{"compound": "Cs₃Ce₂PuSe₆", "space_group": "C2/m", "method": "r2SCAN+rVV10", "on-site magnetic moment m_Ce [μ_B]": 1.02, "on-site magnetic moment m_Pu [μ_B]": 4.83}
{"compound": "SrNiIO6", "space_group": "C2", "method": "DFT (r2SCAN)", "on-site magnetic moment m_Ni [μ_B]": 0.86}
{"compound": "NiInTe₂", "space_group": "I-42d", "method": "r2SCAN+rVV10", "on-site magnetic moment m_Ni [μ_B]": 0.47}
{"compound": "Tl₂Co(SO₄)₂·6H₂O Tutton salt", "method": "r2SCAN+U", "on-site magnetic moment m_Co [μ_B]": 2.64}
{"compound": "TiVWCo9", "space_group": "R3m", "method": "DFT (r2SCAN)", "on-site magnetic moment m_Ti [μ_B]": -0.51, "on-site magnetic moment m_V [μ_B]": -1.13, "on-site magnetic moment m_W [μ_B]": -0.35}
{"compound": "CaNpS₃", "space_group": "Pnma", "method": "DFT (r2SCAN)", "on-site magnetic moment m_Np [μ_B]": 2.94}
{"compound": "NiPd₉Pt₂", "space_group": "P4/mmm", "method": "DFT (r2SCAN)", "on-site magnetic moment m_Ni [μ_B]": 1.15, "on-site magnetic moment m_Pt [μ_B]": 0.39}
{"compound": "Na₃MnV₂Se₆", "space_group": "C2/m", "method": "DFT (r2SCAN)", "on-site magnetic moment m_Mn [μ_B]": 3.84, "on-site magnetic moment m_V [μ_B]": 1.96}
{"compound": "SrRhF₆", "space_group": "R-3", "method": "DFT (r2SCAN)", "on-site magnetic moment m_Rh [μ_B]": 0.59, "on-site magnetic moment m_F [μ_B]": 0.04}
{"compound": "WNi2Ir2", "space_group": "C2/m", "method": "DFT (r2SCAN)", "on-site magnetic moment m_Ni [μ_B]": 0.27, "on-site magnetic moment m_Ir [μ_B]": 0.11}
{"compound": "ZnMnCr₄Se₈", "space_group": "F-43m", "method": "DFT (r2SCAN)", "on-site magnetic moment m_Mn [μ_B]": 4.21, "on-site magnetic moment m_Cr [μ_B]": 2.99}
{"compound": "BaSrGa₂", "space_group": "Amm2", "method": "DFT (r2SCAN)", "on-site magnetic moment m_Ba [μ_B]": 0.04}
{"compound": "CaScPuO₆", "space_group": "P-31c", "method": "r2SCAN+U", "on-site magnetic moment m_Pu [μ_B]": 1.24, "on-site magnetic moment m_O [μ_B]": -0.08}
{"compound": "Cu₃Mn₃Te₈", "space_group": "R-3m", "method": "DFT (r2SCAN)", "on-site magnetic moment m_Mn [μ_B]": 3.84}
{"compound": "Ni(BrO₄)₂·6H₂O", "space_group": "P-3", "method": "r2SCAN+rVV10", "on-site magnetic moment m_Ni [μ_B]": 1.70}
{"compound": "Sc₂HfGa₂", "space_group": "P4/mbm", "method": "DFT (r2SCAN)", "on-site magnetic moment m_Sc [μ_B]": 0.18, "on-site magnetic moment m_Hf [μ_B]": 0.40}
{"compound": "La₈Co₂C", "space_group": "C2/m", "method": "DFT (r2SCAN)", "on-site magnetic moment m_Co [μ_B]": -0.06, "on-site magnetic moment m_C [μ_B]": -0.04}
{"compound": "Ti2CrNi9", "space_group": "P4/mmm", "method": "DFT (r2SCAN)", "on-site magnetic moment m_Cr [μ_B]": 2.64}
{"compound": "CmZr₂F₁₂", "space_group": "C2/m", "method": "DFT (r2SCAN)", "site-projected magnetic moment of curium [μ_B]": 5.82}
{"compound": "Prussian blue analogue CsMnCr(CN)₆", "method": "DFT (r2SCAN)", "on-site magnetic moment m_Mn [μ_B]": 4.20, "on-site magnetic moment m_Cr [μ_B]": -2.21, "on-site magnetic moment m_C [μ_B]": 0.03}
{"compound": "LaNbGe", "space_group": "P4/nmm", "method": "DFT (r2SCAN)", "on-site magnetic moment m_La [μ_B]": 0.23}
{"compound": "La₄Ir", "space_group": "I4₁/amd", "method": "DFT (r2SCAN)", "on-site magnetic moment m_La [μ_B]": 0.06}
{"compound": "Sc₃Co", "space_group": "Immm", "method": "DFT (r2SCAN)", "on-site magnetic moment m_Co [μ_B]": 1.18}
{"compound": "Rb2KPuCl6", "space_group": "P21/c", "method": "r2SCAN+rVV10", "on-site magnetic moment m_Pu [μ_B]": 4.70}